First-principles data

compound & case & theory & remark & result \\
\hline
a Si dangling bond (backed by three Si) near the interface of HfO2 on Si(001) & 0.6 Å into the Si from interface 1, the upper (001) face of Si against HfO2, total charge +1, reaction: among the atoms of Si-H + H on an anion, a step that breaks Si-H and O-H and forms Si-H and O-H & r2SCAN & one path at one site in one model; a more direct path may be much lower; the same calculation in HSE06 missed its lab check & ΔETS relative to a lone neutral dangling bond, H₂ gas and a hole at Ev of Si 0.32 eV \\
a Si dangling bond (backed by two O and one Si) near the interface of SiO2 on Si(111) & 1.4 Å into the amorphous SiO2 from interface 1, total charge +1, reaction: Si-H + H on an anion → bare Si + H2 & HSE06 & one path at one site in one model; this method missed its lab check & ΔETS relative to a lone neutral dangling bond, H₂ gas and a hole at Ev of Si -0.18 eV; energy of the final state with respect to the bare neutral dangling bond, a free H₂ molecule and a hole at the silicon valence band maximum -0.73 eV \\
silicon dangling bond with two Si neighbors and one O neighbor, near the interface of a HfO₂/SiO₂ bilayer on Si(001) & 0.6 Å into the Si from interface 1, the upper (001) face of Si against SiO2, total charge +1, reaction: Si-H + H in a bond of the channel → bare Si + H2 & r2SCAN & one path at one site in one model; the same calculation in HSE06 missed its lab check & ΔETS relative to a lone neutral dangling bond, H₂ gas and a hole at Ev of Si 0.62 eV; energy of the final state with respect to the bare neutral dangling bond, a free H₂ molecule and a hole at the silicon valence band maximum -0.09 eV \\
Si4O5N2 on Si(001) & Si dangling bond (backed by three Si, a model of the Pb1 centre) near the interface, 1.0 Å into the Si from interface 2, total charge +1, reaction: Si-H + H in a bond of the channel → bare Si + H2 & HISS & one path at one site in one model; the H2 is bound to the site; the same calculation in HSE06 missed its lab check & ΔETS relative to a lone neutral dangling bond, H₂ gas and a hole at Ev of Si 0.37 eV; energy of the final state with respect to the bare neutral dangling bond, a free H₂ molecule and a hole at the silicon valence band maximum -0.21 eV \\
Si_2O≡Si dangling bond near the Si(001)/Al₂O₃ interface & 0.6 Å into the Si from interface 1, the upper (001) face of Si against Al2O3, total charge +1, reaction: Si-H + H in a bond of the channel → bare Si + H2 & HISS & one path at one site in one model; an end point may not be fully relaxed; more than one step, with one saddle converged; the same calculation in HSE06 missed its lab check & ΔETS relative to a lone neutral dangling bond, H₂ gas and a hole at Ev of Si 0.20 eV \\